DFT results

Calculations on AlNiAuMn (space group Pmmm, No. 47) (keeping the MnRhNiAl lattice) with rMS-RPBEl yield a calculated band gap of 0.00 eV.
Calculations on Hf5Ga2N3 (space group R-3m) with r²SCAN yield a calculated band gap of 0.00 eV.
With HSE06, we obtain for Be4CdSe5 (space group P3m1) a calculated band gap of 1.82 eV.
With r²SCAN, we obtain for ZrTi3B2 (space group P-1) (+0.75% biaxial strain in the (100) plane) a calculated band gap of 0.00 eV.
With PBEsol, we obtain for iodide of Millon's base (Hg2NI) a calculated band gap of 0.63 eV.
Calculations on SrPdCl6 (space group R-3m) with GLLB-SC yield a calculated band gap of 1.83 eV.
Calculations on an atomically thin sheet of ordered As2S1.5Te1.5 (biaxial strain ε_∥ = +3%) with HSE06@PBE yield a calculated band gap of 1.17 eV.
With M08-HX, we obtain for tetragonal H4NI a calculated band gap of 6.80 eV.
Calculations on alpha-MnSO4 with HSEsol yield a calculated band gap of 4.77 eV.
Calculations on wurtzite MgSe (space group P6_3mc, No. 186) ([11-20] axis strained by -2.25%, remaining dimensions unchanged) with HSE06 yield a calculated band gap of 3.75 eV. When unstrained MgSe (zinc blende, F-43m) is measured, the band gap is 4.05 eV (300 K).
With PBEsol, we obtain for In4Ag3Ni5 (space group P3m1, No. 156) (+4.5% axial strain in the [11-20] direction) a calculated band gap of 0.00 eV.
Calculations on PdCoAs (space group P4/nmm, No. 129) (keeping the CoCuAs lattice) with r²SCAN yield a calculated band gap of 0.00 eV.